DFT results

formula  symmetry  case  functional  remark  result
V₂N  I4₁/amd  -  PET-MAD-S 1.6 (machine-learned potential)  without LO-TO splitting  highest phonon wavenumber at q = 0 (without LO–TO splitting) 724 cm-1
Al₂YLaO₆  R32  -  GW (G₀W₀@PBEsol)  -  computed electronic band gap 6.91 eV
InSbTe₃  -  sheet, cell parameters taken from BiSbTe₃  HSE06 hybrid DFT  -  E_vac − EF 5.33 eV
NiAuAg6In4  Cm  -2% biaxial strain in the (010) plane  PET-OMAD-S (machine-learned potential)  -  cell volume per atom 17.4 A^3/atom